Computed values

Q: What does r2SCAN give for SrMgZn2 (space group Pnma)?
A: The minimum Zn–Zn interatomic distance is 2.55 Å, the closest Mg–Zn contact distance is 2.81 Å and the closest Sr–Zn contact distance is 3.28 Å.

Task: estimate the r2SCAN result for trigonal Ag$_{2}$NiTi$_{2}$Se$_{6}$ (space group No. 162).
Answer: closest Ni–Se contact distance 2.53 Å, closest Ti–Se contact distance 2.58 Å and closest Ag–Se contact distance 2.83 Å

Q: What does r2SCAN give for monoclinic KSF$_{5}$ (space group No. 9)?
A: The closest S–F contact distance is 1.59 Å and the closest K–F contact distance is 2.69 Å.

Q: What does r2SCAN give for tetragonal Hf$_{2}$TaRh (space group No. 123)?
A: The closest Hf–Rh contact distance is 2.82 Å and the closest Hf–Ta contact distance is 2.95 Å.